Calculated properties

| Compound | Symmetry | Case | Theory | Result |
|---|---|---|---|---|
| sodium bismuth tantalum oxide NaBi2TaO6 | R3, No. 146 | (10-10) plane strained biaxially by +3%, remaining dimensions unchanged | r2SCAN | min. optical phonon freq. at Γ (imag. as negative) 65.58 cm-1; mean high-frequency relative permittivity 4.817; orientationally averaged refractive index in the long-wavelength limit 2.195 |
| β-BW | - | -2.4% uniaxial deformation along [010] | PBEsol | min. optical phonon freq. at Γ (imag. as negative) 162.8 cm-1 |